Calculated properties

## Ir₄V (space group I4/m, #87)
PBE results
net magnetization: 0.0 μB per atom

## ZnCuScP₂ (space group P3m1, #156)
r2SCAN results
net magnetization: 0.0 μB per atom

## lead(II) fluoride (space group I4/mmm, #139)
PBE results
net magnetization: 0.0 μB per atom

## NaFe2O3 (space group Cm)
r2SCAN+U results
net magnetization: 0.0 μB per atom

## BaPd5H6 (space group P3m1)
r2SCAN results
net magnetization: 0.0 μB per atom

## NiTiB₂O₆ (space group R-3, #148)
PBE results
net magnetization: 0.0 μB per atom

## MoCrNa₂S₄ (space group P2/m, #10)
r2SCAN results
net magnetization: 0.0 μB per atom

## RbNaHfF6 (space group P4/nmm)
r2SCAN results
net magnetization: 0.0 μB per atom